Formula  Space group  Functional  Volume [Å³/atom]
tetragonal ThIrSi₃  I4mm  r2SCAN  18
ZrTi2SiO8  Cmmm  PBEsol  10
tetragonal Mn₂GaGe  I4mm  PBEsol  13
orthorhombic ordered Mg₀.₂Zn₀.₈O  Immm  SevenNet-l3i5 (machine-learned potential)  10
monoclinic WPO₄F  C2/c  PET-OMat-S (machine-learned potential)  14
orthorhombic TiMo₂Ge₆  C222  HSE06  15
tetragonal Ti₃ZnAl₂  P4/mmm  r2SCAN  16
monoclinic ordered Pb₄Se₂.₅S₀.₅  C2/m  PBEsol  28